Computed values

compound, method, r(Al–N) for the bond formed in the first product [Å], MBO of the newly formed Al–N bond in product 1, Hirshfeld charge of Al in the first product [e], d(H–Cl) of the new bond in the second product [Å], Mayer bond order of the new H-Cl bond in the second product
Al(NH2)Cl2 + NH3 → Al(NH2)2Cl + HCl (gas-phase protonolysis), ωB97X-D3(BJ), 1.76, 1.23, 0.58, 1.28, 0.99